Computed values

| Compound | Symmetry | Case | Method | Remark | Result |
|---|---|---|---|---|---|
| tetragonal Cd3Cl4HgTl4 | I-42m | +2.4% biaxial strain parallel to (001) | r2SCAN | - | lowest optical phonon at the zone centre (negative if imaginary) 11.61 cm⁻¹ |
| tetragonal Ca2SSe | P4/mmm | - | r2SCAN | without LO-TO splitting | top optical phonon 222 cm⁻¹ |